Simulation summary

r²SCAN run on potassium copper neptunium sulfide KCuNpS3 (space group Cmcm, #63) finished: EFG Vzz (K) = -0.54 ×10²¹ V/m², quadrupole asymmetry parameter for potassium = 0.03, absolute value of the nuclear quadrupole coupling constant of potassium = 0.790 MHz, highest pure quadrupole resonance frequency of potassium = 0.395 MHz, EFG Vzz (Cu) = 0.74 ×10²¹ V/m², quadrupole asymmetry parameter for copper = 0.28
r²SCAN run on Ni2ZnAl2 (space group P-3m1) finished: EFG Vzz (Ni) = -0.77 ×10²¹ V/m², quadrupole asymmetry parameter for nickel = 0.00, absolute value of the nuclear quadrupole coupling constant of nickel = 3.03 MHz, highest pure quadrupole resonance frequency of nickel = 1.51 MHz, EFG Vzz (Zn) = 7.54 ×10²¹ V/m², quadrupole asymmetry parameter for zinc = 0.00